HSE06 with spin–orbit coupling run on Cd0.5625Zn0.4375Se/Hg0.3125Cd0.0625Mg0.625S0.875Se0.125 heterojunction (substrate: InP(001)) finished: ΔEc (Hg0.3125Cd0.0625Mg0.625S0.875Se0.125 relative to Cd0.5625Zn0.4375Se) = 0.0911 eV, ΔEv (Cd0.5625Zn0.4375Se relative to Hg0.3125Cd0.0625Mg0.625S0.875Se0.125) = 0.526 eV, theoretical bandgap of Cd0.5625Zn0.4375Se = 1.68 eV, theoretical bandgap of Hg0.3125Cd0.0625Mg0.625S0.875Se0.125 = 2.30 eV
HSE06 with spin–orbit coupling run on In0.1875Al0.125Ga0.6875As0.375P0.625/GaP0.1875As0.8125 heterojunction (substrate: GaAs(001)) finished: ΔEc (GaP0.1875As0.8125 relative to In0.1875Al0.125Ga0.6875As0.375P0.625) = -0.142 eV, ΔEv (In0.1875Al0.125Ga0.6875As0.375P0.625 relative to GaP0.1875As0.8125) = -0.217 eV, theoretical bandgap of In0.1875Al0.125Ga0.6875As0.375P0.625 = 1.82 eV, theoretical bandgap of GaP0.1875As0.8125 = 1.46 eV
HSE06 with spin–orbit coupling run on In0.125Al0.6875Ga0.1875P/In0.125Al0.875As0.9375P0.0625 on In0.25Ga0.75P(001) finished: ΔEc (In0.125Al0.875As0.9375P0.0625 relative to In0.125Al0.6875Ga0.1875P) = 0.0760 eV, ΔEv (In0.125Al0.6875Ga0.1875P relative to In0.125Al0.875As0.9375P0.0625) = -0.494 eV, theoretical bandgap of In0.125Al0.6875Ga0.1875P = 2.14 eV, theoretical bandgap of In0.125Al0.875As0.9375P0.0625 = 1.72 eV
a dielectric-dependent hybrid with spin–orbit coupling run on BaTi0.25Hf0.75O3/BaSnO3 heterojunction (substrate: BaSn0.75Ge0.25O3(001)) (remark: this method failed a lab check: barrier for electrons) finished: ΔEc (BaSnO3 relative to BaTi0.25Hf0.75O3) = -1.47 eV